We ran r2SCAN+rVV10 on Tl4BaTe3 (space group P4/ncc) and found that its ρ_calc is 7.85 g/cm³, its formation energy with respect to competing phases is 7 meV per atom and its cohesive energy per atom is 3.17 eV/atom.
When H5P3O10 (space group P1) (no spin) is calculated with r2SCAN+rVV10, the ρ_calc is 2.34 g/cm³ and the cohesive energy per atom is 4.60 eV/atom.
When MnInO3 (space group P6_3cm) is calculated with DFT (r2SCAN), the ρ_calc is 6.29 g/cm³, the formation energy with respect to competing phases is -9 meV per atom and the cohesive energy per atom is 4.80 eV/atom.
When (C3N3Cl3)(Cl2)2 (space group Cm) is calculated with PBE+D3, the ρ_calc is 2.00 g/cm³.
We ran DFT (r2SCAN) on LuHf2TaO8 (space group P1) and found that its ρ_calc is 10.06 g/cm³, its formation energy with respect to competing phases is 37 meV per atom and its cohesive energy per atom is 7.60 eV/atom.
We ran DFT (r2SCAN) on Li3AuS2 (space group P4_2/mcm) and found that its ρ_calc is 4.47 g/cm³, its formation energy with respect to competing phases is 19 meV per atom and its cohesive energy per atom is 3.50 eV/atom.
We ran DFT (r2SCAN) on AgCuO2 (space group P6_3/mmc) and found that its ρ_calc is 7.22 g/cm³, its formation energy with respect to competing phases is -52 meV per atom and its cohesive energy per atom is 3.62 eV/atom.
When FeCrF6 (space group P4_2nm) is calculated with r2SCAN+rVV10, the ρ_calc is 3.86 g/cm³, the formation energy with respect to competing phases is 40 meV per atom and the cohesive energy per atom is 4.60 eV/atom.
We ran DFT (r2SCAN) on In4Sn3O12 (space group P-1) and found that its ρ_calc is 7.22 g/cm³, its formation energy with respect to competing phases is 34 meV per atom and its cohesive energy per atom is 4.64 eV/atom. As measured, In4Sn3O12 (rhombohedral, R-3) has a density of 7.303 g/cm³ (calculated from X-ray cell).
When KTi2OTe2 (space group P4/mmm) is calculated with DFT (r2SCAN), the ρ_calc is 4.73 g/cm³, the formation energy with respect to competing phases is -36 meV per atom, the cohesive energy per atom is 4.61 eV/atom and the Fermi-level density of states is 0.28 per eV per atom.
When OsAl3 (space group P63/mmc) is calculated with DFT (r2SCAN), the ρ_calc is 7.31 g/cm³, the formation energy with respect to competing phases is 5 meV per atom, the cohesive energy per atom is 5.24 eV/atom and the Fermi-level density of states is 0.24 per eV per atom.
When Ag2PS3 (space group C2/m) is calculated with r2SCAN+D4, the ρ_calc is 4.59 g/cm³ and the formation energy with respect to competing phases is 32 meV per atom.